Simulation summary

compound  space group  method  result  observed
LiTaOF4  C2/c  hybrid DFT (HSE06)  computed electronic band gap 6.12 eV  -
MoAlB MAB phase  -  DFT (r2SCAN)  theoretical density 6.41 g/cm^3; cohesive energy of the solid 5.62 eV/atom; total DOS at the Fermi energy 0.216 per eV per atom  density = 6.373 g/cm³
SiP2O7  R-3  G₀W₀@r2SCAN  lowest direct Eg^QP (G0W0 from r2SCAN) 10.57 eV; G₀W₀/r²SCAN gap difference Eg(direct) − Eg(fundamental) 0.55 eV  -
Li5Ga  P-3m1  DFT (PBE)  atomic volume 16.9 Å^3/atom  -
Cs2Pd3ZrF12  R-3m  DFT (r2SCAN)  theoretical density 4.40 g/cm^3; E_hull (compound itself excluded from the hull) 73 meV/atom; cohesive energy of the solid 4.15 eV/atom  -
ZrTaP2  P6_3/mmc  DFT (r2SCAN)  bulk modulus B 170 GPa  -
MnVO3  Cc  DFT (r2SCAN)  theoretical density 5.02 g/cm^3; cohesive energy of the solid 5.64 eV/atom; total DOS at the Fermi energy 0.144 per eV per atom  -
Cu2FeI4  I-42m  r2SCAN+rVV10  theoretical density 5.39 g/cm^3; cohesive energy of the solid 2.94 eV/atom  -